Computed values

compound, symmetry, functional, result
AgB12H12, P-1, r²SCAN+rVV10, ΔHf -0.08 eV per atom
Y3NiIn2Ga3, P-62m, r2SCAN meta-GGA, ΔHf -0.60 eV per atom
TaPtZn, P-62m, r2SCAN meta-GGA, nearest-neighbour Pt–Zn distance 2.65 Å; nearest-neighbour Ta–Pt distance 2.74 Å
Ba2CoRuO6, C2/m, r²SCAN+U, conduction-band effective mass 35.00 m₀